First-principles data

Fe₂CoAl₈ (C2/m), (010) surface plane
functional: r2SCAN meta-GGA
work function Φ: 4.54 eV